| Formula | Space group | Functional | Crystal density [g cm⁻³] | Energy above the convex hull of competing phases [meV per atom] | E_coh per atom [eV/atom] |
|---|---|---|---|---|---|
| Tl₃GaSb₄ | P4̄3m, No. 215 | r²SCAN+rVV10 | 7.04 | 130 | 2.60 |